formula, symmetry, theory, result, observed
hexagonal TaSiC2, "P63mc, No. 186", DFT-PBEsol, D_calc 7.931 g/cm3; mean nearest-neighbour (NN) spacing 1.958 Å; cell parameter a 3.193 Å; cell length c 11.05 Å; ⟨d⟩ from the Ta site to its 4 NNs 2.070 Å, -
RuNi2Ge, Fm-3m, DFT-PBEsol, D_calc 10.05 g/cm3; mean nearest-neighbour (NN) spacing 2.499 Å; cell parameter a 5.772 Å; ⟨d⟩ from the Ge site to its 8 NNs 2.499 Å, -
NiAs-type NiS, -, DFT-r2SCAN, D_calc 5.732 g/cm3; mean nearest-neighbour (NN) spacing 2.362 Å; cell parameter a 3.413 Å; cell length c 5.213 Å; ⟨d⟩ from the S site to its 6 NNs 2.362 Å, "density 5.5 g/cm³ (NiAs type), a = 3.439, c = 5.348 Å (NiAs type)"
rock-salt AgF, -, DFT-PBEsol, D_calc 7.252 g/cm3; mean nearest-neighbour (NN) spacing 2.440 Å; cell parameter a 4.880 Å; ⟨d⟩ from the Ag site to its 6 NNs 2.440 Å, "density 7.076 g/cm³ (rock salt (B1)), a = 4.92 Å (rocksalt, 298 K)"